α-cristobalite SiO2(101) with 4.9 single silanols per nm², reaction Zn-O-H* + Hf(NMe2)4 → Zn-O-Hf(NMe2)3* + HNMe2 (next cycle's ligand exchange; following O-H* + ZnMe2 → O-ZnMe* + CH4 and then O-ZnMe* + H2O → O-Zn(OH)* + CH4; the grafted Zn is bonded to one O and one OH of the surface), 1.63 nm² cell | rev-vdW-DF2//r2SCAN+rVV10 (remark: r2SCAN+rVV10 missed its lab check on barriers; a barrierless path may exist; a lower path may exist) | activation energy from the adsorbed state: 0.41 eV | ΔE‡ measured from the infinitely separated reactants: -1.34 eV | reverse activation barrier measured from the adsorbed final state: 1.18 eV | energetic span of the reaction path, desorption included (largest rise from any state to a later one): 1.16 eV
H-covered Si(110), reaction BCl3(g) + H* → BCl2* + HCl(g) (exchange with a surface group; the two bonds swap partners) at a surface Si atom, 1.25 nm² cell | RPBE//r2SCAN+rVV10 (remark: not checked against measurements) | activation energy from the adsorbed state: 2.20 eV | ΔE‡ measured from the infinitely separated reactants: 2.34 eV | reverse activation barrier measured from the adsorbed final state: 1.16 eV | energetic span of the reaction path, desorption included (largest rise from any state to a later one): 2.34 eV